| crystal | system | theory | remark | energy relative to AbBcA BcCaB stacking [meV per unit cell] | interlayer spacing between the facing atomic planes [Å] |
|---|---|---|---|---|---|
| bilayer of α-In2Se3 (fourfold side down) in AbBcA CaAbC stacking | site letters run upward through the stack, cations lowercase and anions uppercase | optB86b-vdW | not checked against measurements; rough, as the gap is nearly or fully closed; a layer's own planes slip at some shifts, so it may keep its form only by symmetry; sensitive to the choice of valence shells | 12.81 | 3.047 |